Calculated properties

Mo(OH)Cl$_3$* → MoOCl$_3$* + H* on Mo(110) by rev-vdW-DF2 (remark: this method missed its lab check) → E$_a$ from the adsorbed reactant 0.86 eV
surface reaction CHCC(C)CC_ads → CCCC_ads + CHC_ads over Ru(10-11) by rev-vdW-DF2 (remark: this method missed its lab check) → E$_a$ from the adsorbed reactant 0.98 eV